Formula  Symmetry  Case  Method  DOS within ~0.4 eV of EF [states/eV per atom]
strontium calcium niobium oxide (Sr2CaNbO6)  P21/c  neutral Sr-on-Ca antisite (SrCa), 40 atoms per supercell  r2SCAN-L  0.982